Simulation summary

Q: What does r2SCAN give for triclinic LaMo6Se4S4 (P1)?
A: The E_form is -1.01 eV atom⁻¹.

Task: estimate the r2SCAN result for TaNi14Ga (P4/mmm).
Answer: E_form -0.11 eV atom⁻¹

Task: estimate the r2SCAN+rVV10 result for rhombohedral Sr8PtN4 (R-3m).
Answer: E_form -0.73 eV atom⁻¹

Task: estimate the r2SCAN+U+rVV10 result for monoclinic RbTl2MoBr6 (P2_1/c).
Answer: E_form -1.13 eV atom⁻¹

Q: What does r2SCAN give for tetragonal ZrNi2Rh (P4/mmm)?
A: The E_form is -0.55 eV atom⁻¹.

Task: estimate the r2SCAN+rVV10 result for KTlZrS3 (P21/m).
Answer: E_form -1.46 eV atom⁻¹

Task: estimate the r2SCAN result for rhombohedral PbCdS2 (R-3m).
Answer: E_form -0.68 eV atom⁻¹

Q: What does r2SCAN+rVV10 give for orthorhombic Ba2CaBi2 (Ibam)?
A: The E_form is -1.13 eV atom⁻¹.

Task: estimate the r2SCAN result for monoclinic Pd8Pt2Cu (C2/m).
Answer: E_form -0.03 eV atom⁻¹

Q: What does r2SCAN give for orthorhombic Y2CoNiGe4 (Amm2)?
A: The E_form is -0.68 eV atom⁻¹.

Q: What does r2SCAN give for monoclinic Ba12Ga6Al (C2/m)?
A: The E_form is -0.28 eV atom⁻¹.

Q: What does r2SCAN give for KSr2F6 (Immm)?
A: The E_form is -3.46 eV atom⁻¹.

Task: estimate the r2SCAN result for rhombohedral Sc2MgCo9 (R-3m).
Answer: E_form -0.10 eV atom⁻¹

Task: estimate the r2SCAN+rVV10 result for tetragonal Y5AsTe4 (I4/mmm).
Answer: E_form -1.63 eV atom⁻¹

Task: estimate the r2SCAN result for hexagonal Sc3Ru3SiAs2 (P-62m).
Answer: E_form -1.14 eV atom⁻¹

Task: estimate the r2SCAN result for orthorhombic K3RuH7 (Fmm2).
Answer: E_form -0.34 eV atom⁻¹

Task: estimate the r2SCAN result for cubic NbFeCoZn (F-43m).
Answer: E_form -0.06 eV atom⁻¹

Q: What does r2SCAN give for monoclinic BaSr6Ag2 (C2/m)?
A: The E_form is -0.08 eV atom⁻¹.

Q: What does r2SCAN give for orthorhombic Sc2PdAgGa4 (Amm2)?
A: The E_form is -0.60 eV atom⁻¹.

Task: estimate the r2SCAN+rVV10 result for trigonal CsRb3W2S8 (P-3m1).
Answer: E_form -1.08 eV atom⁻¹

Q: What does r2SCAN give for hexagonal Zr3Ti2Si3 (P6_3/mcm)?
A: The E_form is -0.89 eV atom⁻¹.

Task: estimate the r2SCAN result for Sr2CuAu4Sn3 (P-4m2).
Answer: E_form -0.53 eV atom⁻¹

Task: estimate the r2SCAN+rVV10 result for monoclinic NaTl2AcBr6 (P2_1/c).
Answer: E_form -1.65 eV atom⁻¹

Task: estimate the r2SCAN+U result for monoclinic ZnV3(P2O7)2 (P2_1/c).
Answer: E_form -2.38 eV atom⁻¹

Task: estimate the r2SCAN+rVV10 result for bismuth-IV.
Answer: E_form 0.12 eV atom⁻¹

Task: estimate the r2SCAN result for Sr2Mg6Al3 (P-62m).
Answer: E_form -0.05 eV atom⁻¹

Task: estimate the r2SCAN result for monoclinic Pt3CuZn6 (P2_1/m).
Answer: E_form -0.42 eV atom⁻¹

Task: estimate the r2SCAN+rVV10 result for monoclinic Rb2Cu2ThSe4 (C2/m).
Answer: E_form -1.31 eV atom⁻¹

Q: What does r2SCAN give for orthorhombic Sc5MgIr6 (Immm)?
A: The E_form is -1.02 eV atom⁻¹.

Task: estimate the r2SCAN result for LaCu3Al5 (Cmcm).
Answer: E_form -0.36 eV atom⁻¹

Task: estimate the r2SCAN+rVV10 result for orthorhombic NaMnPaSe4 (Imma).
Answer: E_form -1.30 eV atom⁻¹

Q: What does r2SCAN+rVV10 give for C16H10O2S (P-1)?
A: The E_form is -0.05 eV atom⁻¹.